Calculated properties

Hf₂Rb₂O₅ in P4/mmm, neutral Va_Rb (20-fold site), 36-atom cell, from the pure elements
functional: PBEsol
E_form: 2.77 eV

In₄AsP₃ in P-43m, neutral Va_P, 32-atom cell, from the pure elements
functional: r2SCAN
E_form: 2.84 eV

AlSrGeH in P3m1, neutral Va_Al, 36-atom cell, from the pure elements
functional: PBEsol
E_form: 2.70 eV

MoSnS₄ in P-6m2, neutral Va_Mo, 24-atom cell, from the pure elements
functional: LDA
remark: doubtful
E_form: 6.11 eV